Calculated properties

| crystal | space group | system | method | formation energy [eV/atom] |
|---|---|---|---|---|
| UCuSn | P63/mmc | - | PBE | -0.04 |
| Fe9O16Si3 | Pm, No. 6 | - | r2SCAN+U | -2.04 |
| Li2S2Zn | R3m, No. 160 | nonmagnetic calculation | r2SCAN | -1.28 |
| MgPd2In | Fm-3m | - | r2SCAN | -0.70 |
| LiEuInS3 | Cmcm | - | r2SCAN+rVV10 | -1.42 |
| Ca2CoO6W | P21/c, No. 14 | - | PBE | -2.32 |
| Be2IrNi | Fm-3m, No. 225 | - | r2SCAN | -0.59 |
| Ra3Ba5Pb4 | Pm | - | r2SCAN+rVV10 | -0.69 |